Calculated properties

1. glassy InGaZnO4, Zn atom (bonded to 4 O; 3.45 Å from the defect) at interstitial H (charge -1; as a hydroxyl; nearest metals Ga at 2.6 Å, Zn at 2.6 Å, Zn at 2.7 Å, In at 3.0 Å and Ga at 3.2 Å): LAK on r2SCAN geometries (remark: such values missed their lab check; a learned potential made the glass; it may ionize in a larger cell; metals trap two of the electrons, and in HSE06 such forms are almost never as stable as charge +1; includes a lasting rearrangement of the glass) quadrupole coupling C_Q of ⁶⁷Zn 20.2 MHz
2. silanol-terminated α-cristobalite SiO2(101) (4.9 single silanols/nm²) with 4.9 OH/nm² replaced by Cl, reaction OH(surface) + HCl(g) → Cl(surface) + H2O(g), 1.63 nm² cell: RPBE//r2SCAN+rVV10 (remark: not checked against measurements) mean reaction energy (from zero up to this coverage) 0.16 eV, mean reaction energy (from 3.7 per nm² up to this coverage) 0.17 eV